DFT results

LuSe2 (Pnma, orthorhombic) / vdW-DF-cx / formation enthalpy: -1.3 eV atom⁻¹